{"compound": "yttrium scandium indium nitride (YSc2InN4)", "space_group": "P4mm", "method": "MS0", "directionally averaged hole effective mass (harmonic mean) [m0]": 0.405}
{"compound": "Ag2CaSiTe4", "space_group": "I-42m", "method": "EV93", "directionally averaged hole effective mass (harmonic mean) [m0]": 0.488}
{"compound": "Mg4SSe4Zn", "space_group": "R3m", "method": "r²SCAN", "directionally averaged hole effective mass (harmonic mean) [m0]": 0.522}
{"compound": "CaMg5N2Bi2", "space_group": "I4/mmm", "method": "MVS", "directionally averaged hole effective mass (harmonic mean) [m0]": 0.208}